Ba5Bi2OSe in P4/mmm, lattice fixed to that of Ba5Bi2OTe by DFT-PBEsol → average electron effective mass 0.19 m_0